## Nb5Si2P (space group Fmmm)
r2SCAN+SOC results
density of states within about 0.4 eV of the Fermi level: 0.487 states/eV per atom

## Li3NbO4 (space group Pmn2_1), (110) surface plane, 8.5 Å film
DFT (PBEsol) results
electron affinity: 1.24 eV

## In2SnTeO8 (space group Cmmm), (010) surface plane, 3.5 Å film
r2SCAN meta-GGA results
electron affinity: 5.36 eV

## Na3CoO2 (space group P4_2/mnm), Li dopant on a Na site (11-fold site), 1 in 24
HLE16 results
net spin moment of the cell: 16 μB
largest spin moment on one atom: 1.975 μB

## AgZn2GaS4 (space group I-42m)
DFT (PBEsol) results
formation energy: -0.67 eV per atom

## HgAsP (space group P3m1), (11-20) surface plane, 10.5 Å film
mBEEF results
remark: doubtful: it includes the strain energy of another functional's geometry
surface energy: 0.38 J/m²

## HfZrCu6 (space group R-3), (11-20) surface, 7.4 Å film
r2SCAN meta-GGA results
surface energy: 1.85 J/m²

## MgZrO3 (space group R-3), (11-20) surface plane, 8.0 Å film
HSE06 hybrid DFT results
surface energy: 1.55 J/m²

## Y2PtSi3 (space group P6/mmm)
DFT-LDA results
density of states within about 0.4 eV of the Fermi level: 0.339 states/eV per atom

## Li3Ag4Au4 (space group Cm)
DFT (PBEsol) results
volume: 15.9 Å³ per atom

## Y3Pd8Au (space group Cm)
r2SCAN meta-GGA results
density of states within about 0.4 eV of the Fermi level: 0.446 states/eV per atom

## Fr2ScInCl6 (space group Fm-3m), neutral native Sc interstitial, 30-atom cell
DFT (PBEsol) results
net spin moment of the cell: 3.003 μB
largest spin moment on one atom: 1.006 μB

## Pd7AuIn4 (space group Cm), close pair
r2SCAN meta-GGA results
density of states within about 0.4 eV of the Fermi level: 0.332 states/eV per atom
interaction energy of the pair (negative for attraction): 0.121 eV

## HfRh3Ge2 (space group P6_3/mmc), (10-10) surface plane, 3.7 Å film
DFT (PBEsol) results
density of states within about 0.2 eV of the Fermi level: 0.724 states/eV per atom

## LaYBi (space group P4/nmm), (100) surface plane, 11.5 Å film
DFT (PBEsol) results
work function: 3.20 eV

## CoPt5 (space group P-62m)
PET-OMat-S (machine-learned potential) results
remark: without LO-TO splitting
highest zone-center phonon frequency: 179 cm⁻¹